DFT results

C dangling bond (three Si back bonds) near the interface of SiO2 with the polar faces of 4H-SiC, 0.8 Å into the 4H-SiC from interface 2, the C face, (000-1), of 4H-SiC against SiO2, total charge 0, reaction: C-H → bare C + H in a nearby bond by DFT (r2SCAN) (remark: one path at one site in one model; the same calculation in HSE06 missed its lab check) → forward activation energy 3.67 eV, activation energy for the reverse reaction, E_a,r 0.19 eV, reaction energy ΔE_r (E_FS − E_IS) 3.48 eV
Si_2O≡Si dangling bond near the Si(001)/Al2O3 interface, 0.6 Å into the Si from interface 1, the upper (001) face of Si against Al2O3, total charge 0, reaction: among the atoms of Si-H + HCl, a step that breaks Si-H and O-H and forms Si-Cl, Al-O and H-H by hybrid DFT (HSE06) (remark: one path at one site in one model; a more direct path may be much lower; not checked against measurements) → forward activation energy 1.19 eV
Ge_2O≡Ge dangling bond near the Ge(001)/HfO2 interface, 0.4 Å into the Ge from interface 2, the lower (001) face of Ge against HfO2, total charge -1, reaction: Ge-H + H in a bond of the channel → bare Ge + H2 by HISS (remark: one path at one site in one model; the bonds that change differ from those named; may include a change elsewhere in the stack; the reactants have a lower arrangement; not checked against measurements) → forward activation energy 0.93 eV
•Ge≡O3 defect near the GeO2/Ge(001) interface, 3.7 Å into the amorphous GeO2 from interface 2, total charge 0, reaction: Ge-Cl + H2O → Ge-OH + HCl by DFT (r2SCAN) (remark: one path at one site in one model; an end point may not be fully relaxed; not checked against measurements) → forward activation energy 0.64 eV, activation energy for the reverse reaction, E_a,r 0.94 eV, reaction energy ΔE_r (E_FS − E_IS) -0.30 eV
an O vacancy near the interface of amorphous SiO2 on β-Ga2O3(-201), 0.4 Å into the amorphous SiO2 from interface 1, total charge 0, reaction: the O vacancy + H2 → 2 H on its cations by hybrid DFT (HSE06) (remark: one path at one site in one model; not checked against measurements) → forward activation energy 0.34 eV, activation energy for the reverse reaction, E_a,r 2.95 eV, reaction energy ΔE_r (E_FS − E_IS) -2.61 eV
unsaturated bond on a Ga atom bonded to three N atoms, close to the interface of Al2SiO5 on GaN(0001), 0.9 Å into the GaN from interface 1, the Ga face, (0001), of GaN against Al2SiO5, total charge 0, reaction: Ga-H + H′2 → Ga-H′ + HH′ by RPBE (remark: one path at one site in one model; not checked against measurements) → forward activation energy 0.93 eV, activation energy for the reverse reaction, E_a,r 0.64 eV, reaction energy ΔE_r (E_FS − E_IS) 0.29 eV
O vacancy near the a-SiO2/monolayer-MoS2 interface, 4.5 Å into the amorphous SiO2 from interface 1, total charge 0, reaction: Si-Si + a free H atom → Si• + H-Si, or a bridge of H by LC-ωPBE (remark: one path at one site in one model; may include a change elsewhere in the stack; the start is hardly a minimum; not checked against measurements) → forward activation energy 0.01 eV, reaction energy ΔE_r (E_FS − E_IS) -0.79 eV
N dangling bond (backed by two Si) near the interface of Si3N4 on GaN(1-100), 3.4 Å into the amorphous Si3N4 from interface 2, total charge 0, reaction: N• + H2 → N-H + H by HISS (remark: one path at one site in one model; the released atom ends up bonded, not free; more than one step, with one saddle converged; not checked against measurements) → forward activation energy 0.21 eV
Si dangling-bond defect with one Si-O and two Si-Si back bonds near the interface between the HfO2/SiO2 gate dielectric and Si(001) (model 2), 0.5 Å into the Si from interface 1, the upper (001) face of Si against SiO2, total charge 0, reaction: Si• + HF → Si-F + H by RPBE (remark: one path at one site in one model; the released atom ends up bonded, not free; the reactants have a lower arrangement; not checked against measurements) → forward activation energy 0.93 eV, reaction energy ΔE_r (E_FS − E_IS) -1.73 eV
a regular Si-N bond near the interface of Si3N4 on the polar faces of Al0.25Ga0.75N, 1.1 Å into the amorphous Si3N4 from interface 2, the N face, (000-1), of Al0.25Ga0.75N against Si3N4, total charge 0, reaction: Si-N + H2O → Si-OH + H-N by r2SCAN+rVV10 (remark: one path at one site in one model; the bonds that change differ from those named; an end point may not be fully relaxed; may include a change elsewhere in the stack; more than one step, with one saddle converged; not checked against measurements) → forward activation energy 1.93 eV
unsaturated bond on a Ga atom bonded to three N atoms, close to the interface of HfO2 on GaN(0001), 0.7 Å into the GaN from interface 1, the Ga face, (0001), of GaN against HfO2, total charge 0, reaction: Ga• + HF → Ga-F + H by RPBE (remark: one path at one site in one model; the released atom ends up bonded, not free; not checked against measurements) → forward activation energy 0.78 eV
an O vacancy near the interface of SiO2 on the polar faces of GaN, 3.0 Å into the amorphous SiO2 from interface 1, the Ga face, (0001), of GaN against SiO2, total charge +1, reaction: Si-H-Si → Si-Si + H on a nearby anion by hybrid DFT (HSE06) (remark: one path at one site in one model; not checked against measurements) → forward activation energy 2.23 eV